Simulation summary

Q: What does r2SCAN+rVV10 give for the reaction SiH4(g) + H* → SiH3* + H2(g) (exchange with a surface group; the molecule's Si atom gives one of its own H atoms to the leaving group, and takes the surface's) at a surface Si atom on H-terminated Si(001)-(2×1) (cell cross-section 2.36 nm² parallel to the surface)?
A: The TS distance between the two Si atoms that become bonded is 3.71 Å, the d(Si–H) at the TS (bond formed) is 2.81 Å, the TS distance between the two H atoms that become bonded is 1.15 Å, the TS bond length r(Si–H), shortest of 3 bonds broken in the reaction is 1.50 Å, the TS bond length r(Si–H), longest of 3 bonds broken in the reaction is 1.65 Å and the lower limit of the transition-state imaginary frequency is 1055 1/cm.